Computed values

| Compound | Symmetry | System | Method | Remark | Result |
|---|---|---|---|---|---|
| formation of the Cl⁺ fragment ion from gaseous SbCl$_{4}$⁺ by neutral loss of SbCl$_{3}$ | - | - | ωB97M-V//ωB97X-D3(BJ) | not checked against measurements | fragmentation energy at 0 K 5.68 eV |
| α-cristobalite SiO$_{2}$(101) surface with 4.9 NH$_{2}$/nm² | - | reaction N-H* + InMe3 → N-InMe2* + CH4 (first ligand exchange), 1.63 nm² cell | r2SCAN+rVV10 | the surface is metastable, as it has a lower form | E$_{HOMO}$ − E$_{vac}$ of the slab before the reaction step -5.93 eV; slab LUMO energy relative to vacuum before the reaction step -0.50 eV; surface-normal dipole of the simulation cell at the TS minus that of the surface before reaction (positive outwards) -0.34 e Å |
| Rh(CH$_{2}$CHCH$_{2}$)* + O* → Rh* + CH$_{2}$CHCH$_{2}$O* on Rh(111) | - | - | harmonic transition-state theory on optB88-vdW//rev-vdW-DF2 | the same calculation in rev-vdW-DF2 missed its lab check on barriers; the saddle is only one stage's, and another may be higher; DFT didn't follow the whole path | base-10 logarithm of the per-site forward rate constant in s⁻¹ at 200 °C and unit coverages -5.2; base-10 logarithm of the per-site forward rate constant in s⁻¹ at 300 °C and unit coverages -2.2; base-10 logarithm of the per-site forward rate constant in s⁻¹ at 400 °C and unit coverages -0.1; log10 of the reverse reaction rate per site in s⁻¹ at unit coverages and 300 °C 6.6 |
| MoSi2 | I4/mmm | Ta on Si's site, rich limits set by the pure elements or spontaneous vacancies, ignoring other compounds | optB86b-vdW on r2SCAN geometries | not checked against measurements; may not be converged with the cell's size | defect formation energy of dissolved Ta, Mo-rich chemical potentials, bulk Ta reference 1.55 eV; defect formation energy of dissolved Ta, Si-rich chemical potentials, bulk Ta reference 2.24 eV |